Task: estimate the r²SCAN+rVV10 result for the reaction Mg-O-H* + TiCl4 → Mg-O-TiCl3* + HCl (next cycle's ligand exchange; following O-H* + MgCp2 → O-Mg(C5H5)* + CpH and then O-Mg(C5H5)* + H2O → O-Mg(OH)* + CpH; the grafted Mg is bonded to two O and one OH of the surface) on α-cristobalite SiO2(101) surface with 4.9 single silanol groups/nm² (in-plane supercell area of 1.63 nm²) (remark: the reference surface relaxed to a lower form; the starting fragment isn't quite the equation's).
Answer: zero-point correction to the transition-state energy (relative to the separated reactants) -0.13 eV and zero-point correction to the reaction energy (from the separated reactants to the separated products) -0.18 eV

Task: estimate the r²SCAN+rVV10 result for the reaction P-O + CH3OH → P-OCH3 + H-O of one molecule with one P-O bond in BPSG with an atomic ratio B:P:Si = 3:2:14 (modeled as Si28B6P4O75) (one representative bond, r = 1.57 Å, attacked atom P (neighbors O ×4), leaving atom O (neighbors P ×1, Si ×1, bond angle 163°)) (remark: the glass is a bond-switching model; other bonds change too; the highest of 2 saddles; the H passes by way of another atom; rough, as the saddle's unstable mode wasn't resolved; a higher saddle may lie on the way).
Answer: zero-point correction to the transition-state energy (relative to the free gas and the empty glass) 0.07 eV